First-principles data

r2SCAN on HSE06 geometries gives a pair made of substitutional C on the O site and substitutional Mg on the Zr site in monoclinic zirconia (charge +1, spin 1/2, on the O site with 3 Zr at a mean 2.09 Å, about C1 symmetry, nucleus: Zr with 7 O at 2.05 to 2.30 Å, 3.0 Å from the atom with the most spin) (remark: this charge is never the stable one; the isotropic part is numerically unsure by about 3 MHz; the isotropic part lacks core polarization; in a test radical the isotropic part was over 25% off the all-electron value) an isotropic component of the ⁹¹Zr hyperfine tensor of -23.2 MHz.
DD-PBE0 on HSE06 geometries predicts that substitutional Se on the C site in 4H-silicon carbide (4H polytype, charge +1, spin 1/2, on the hexagonal site of C, about Cs symmetry, nucleus: C with 4 Si at 1.87 to 1.89 Å, 3.17 Å from the atom with the most spin) has a site spin magnetisation (Voronoi-cell integration) of 0.022 electrons.
PW6B95-D3(BJ)//ωB97X-D3(BJ) gives gaseous NiH(GeH3)Cl2 (remark: spin-contaminated; a species has a lower, rearranged form) a triplet energy relative to the singlet state of 7.6 kJ mol⁻¹.
r2SCAN ΔSCF on r2SCAN+rVV10 geometries gives an O atom (in C5H7O2; bonded to C, and to 2 Y of the surface) of reacted acetylacetone (enol) (split into C5H7O2 (on Y) and H (on O)) on bare bixbyite Y2O3(111) (coverage 0.52 per nm²) (remark: not checked against measurements; other products may be lower) an O 1s binding energy minus that of O bonded to C in gaseous acetylacetone of -0.61 eV, an initial-state part of the O 1s shift (relative to O bonded to C in gaseous Hacac) of 0.76 eV and a final-state (screening) contribution to the O 1s core-level binding-energy shift relative to O bonded to C in gaseous Hacac of -1.37 eV.